## Sm2MnFeO6 in P2_1/c
r2SCAN meta-GGA results
maximum spin polarization of the current over all directions: 0.0 %
largest altermagnetic splitting between spin-up and spin-down bands: 0.00 eV
average altermagnetic (AM) splitting of opposite-spin bands: 0.000 eV
E(lowest non-altermagnetic order) − E(lowest altermagnetic order): 0.0 meV per magnetic atom

## MnBO3 in C2/c
r2SCAN+U results
maximum spin polarization of the current over all directions: 0.0 %
largest altermagnetic splitting between spin-up and spin-down bands: 0.00 eV
average altermagnetic (AM) splitting of opposite-spin bands: 0.000 eV
E(lowest non-altermagnetic order) − E(lowest altermagnetic order): -20.5 meV per magnetic atom

## Mn2GeO6 in P-42_1m
r2SCAN meta-GGA results
maximum spin polarization of the current over all directions: 0.0 %
largest altermagnetic splitting between spin-up and spin-down bands: 0.00 eV
average altermagnetic (AM) splitting of opposite-spin bands: 0.000 eV
E(lowest non-altermagnetic order) − E(lowest altermagnetic order): -1.9 meV per magnetic atom

## Cs2CuBr4 in Pnma
r2SCAN+rVV10 results
maximum spin polarization of the current over all directions: 0.0 %
largest altermagnetic splitting between spin-up and spin-down bands: 0.00 eV
average altermagnetic (AM) splitting of opposite-spin bands: 0.000 eV
E(lowest non-altermagnetic order) − E(lowest altermagnetic order): -0.7 meV per magnetic atom

## WCl4 in P2_1/c
r2SCAN+U+rVV10 results
maximum spin polarization of the current over all directions: 0.0 %
largest altermagnetic splitting between spin-up and spin-down bands: 0.00 eV
average altermagnetic (AM) splitting of opposite-spin bands: 0.000 eV
E(lowest non-altermagnetic order) − E(lowest altermagnetic order): -17.4 meV per magnetic atom

## CsCo2ClF5 in Cc
r2SCAN meta-GGA results
maximum spin polarization of the current over all directions: 97 %
largest altermagnetic splitting between spin-up and spin-down bands: 0.43 eV
average altermagnetic (AM) splitting of opposite-spin bands: 0.041 eV
E(lowest non-altermagnetic order) − E(lowest altermagnetic order): 20.4 meV per magnetic atom

## Mn2O3 in C2/c
r2SCAN+U results
maximum spin polarization of the current over all directions: 0.0 %
largest altermagnetic splitting between spin-up and spin-down bands: 0.00 eV
average altermagnetic (AM) splitting of opposite-spin bands: 0.000 eV
E(lowest non-altermagnetic order) − E(lowest altermagnetic order): -45.5 meV per magnetic atom

## AgFeCl3 in C222_1
r2SCAN+rVV10 results
maximum spin polarization of the current over all directions: 0.0 %
largest altermagnetic splitting between spin-up and spin-down bands: 0.00 eV
average altermagnetic (AM) splitting of opposite-spin bands: 0.000 eV
E(lowest non-altermagnetic order) − E(lowest altermagnetic order): -23.5 meV per magnetic atom

## NiF3 in C2/c
r2SCAN+U results
maximum spin polarization of the current over all directions: 0.0 %
largest altermagnetic splitting between spin-up and spin-down bands: 0.00 eV
average altermagnetic (AM) splitting of opposite-spin bands: 0.000 eV
E(lowest non-altermagnetic order) − E(lowest altermagnetic order): -433.4 meV per magnetic atom

## Tl2CrBr4 in P4/mmm
r2SCAN+U+rVV10 results
maximum spin polarization of the current over all directions: 0.0 %
largest altermagnetic splitting between spin-up and spin-down bands: 0.00 eV
average altermagnetic (AM) splitting of opposite-spin bands: 0.000 eV

## NaMnH3 in Pm-3m
r2SCAN meta-GGA results
maximum spin polarization of the current over all directions: 0.0 %
largest altermagnetic splitting between spin-up and spin-down bands: 0.00 eV
average altermagnetic (AM) splitting of opposite-spin bands: 0.000 eV

## tetragonal KCrF3
r2SCAN+U results
maximum spin polarization of the current over all directions: 0.0 %
largest altermagnetic splitting between spin-up and spin-down bands: 0.00 eV
average altermagnetic (AM) splitting of opposite-spin bands: 0.000 eV
E(lowest non-altermagnetic order) − E(lowest altermagnetic order): -38.0 meV per magnetic atom

## CsMn4SbP2 in P4mm
r2SCAN+rVV10 results
maximum spin polarization of the current over all directions: 75 %
largest altermagnetic splitting between spin-up and spin-down bands: 0.54 eV
average altermagnetic (AM) splitting of opposite-spin bands: 0.196 eV
E(lowest non-altermagnetic order) − E(lowest altermagnetic order): 0.8 meV per magnetic atom

## vacancy-ordered double perovskite Cs2WCl6
r2SCAN+U results
maximum spin polarization of the current over all directions: 0.0 %
largest altermagnetic splitting between spin-up and spin-down bands: 0.00 eV
average altermagnetic (AM) splitting of opposite-spin bands: 0.000 eV

## Cu2OF2 in Fddd
r2SCAN meta-GGA results
maximum spin polarization of the current over all directions: 0.0 %
largest altermagnetic splitting between spin-up and spin-down bands: 0.00 eV
average altermagnetic (AM) splitting of opposite-spin bands: 0.000 eV
E(lowest non-altermagnetic order) − E(lowest altermagnetic order): -7.6 meV per magnetic atom

## LiCuFeF6 in P4_2nm
r2SCAN+U results
maximum spin polarization of the current over all directions: 0.0 %
largest altermagnetic splitting between spin-up and spin-down bands: 0.00 eV
average altermagnetic (AM) splitting of opposite-spin bands: 0.000 eV
E(lowest non-altermagnetic order) − E(lowest altermagnetic order): -7.8 meV per magnetic atom

## Ca2CrVO6 in P2_1
r2SCAN+U results
maximum spin polarization of the current over all directions: 0.0 %
largest altermagnetic splitting between spin-up and spin-down bands: 0.00 eV
average altermagnetic (AM) splitting of opposite-spin bands: 0.000 eV
E(lowest non-altermagnetic order) − E(lowest altermagnetic order): -9.2 meV per magnetic atom

## Cr2ReO6 in P4_2/mnm
r2SCAN+rVV10 results
maximum spin polarization of the current over all directions: 0.0 %
largest altermagnetic splitting between spin-up and spin-down bands: 0.00 eV
average altermagnetic (AM) splitting of opposite-spin bands: 0.000 eV
E(lowest non-altermagnetic order) − E(lowest altermagnetic order): -13.2 meV per magnetic atom

## La2Co2O5 in Ima2
r2SCAN meta-GGA results
maximum spin polarization of the current over all directions: 0.0 %
largest altermagnetic splitting between spin-up and spin-down bands: 0.00 eV
average altermagnetic (AM) splitting of opposite-spin bands: 0.000 eV
E(lowest non-altermagnetic order) − E(lowest altermagnetic order): -14.3 meV per magnetic atom

## double perovskite Sr2CuTeO6
r2SCAN meta-GGA results
maximum spin polarization of the current over all directions: 0.0 %
largest altermagnetic splitting between spin-up and spin-down bands: 0.00 eV
average altermagnetic (AM) splitting of opposite-spin bands: 0.000 eV

## NiO(OH) in Pmn2_1
r2SCAN meta-GGA results
maximum spin polarization of the current over all directions: 0.0 %
largest altermagnetic splitting between spin-up and spin-down bands: 0.00 eV
average altermagnetic (AM) splitting of opposite-spin bands: 0.000 eV
E(lowest non-altermagnetic order) − E(lowest altermagnetic order): -185.1 meV per magnetic atom

## Mn(OH)3 in P2_12_12_1
r2SCAN+U+rVV10 results
maximum spin polarization of the current over all directions: 0.0 %
largest altermagnetic splitting between spin-up and spin-down bands: 0.00 eV
average altermagnetic (AM) splitting of opposite-spin bands: 0.000 eV
E(lowest non-altermagnetic order) − E(lowest altermagnetic order): -3.7 meV per magnetic atom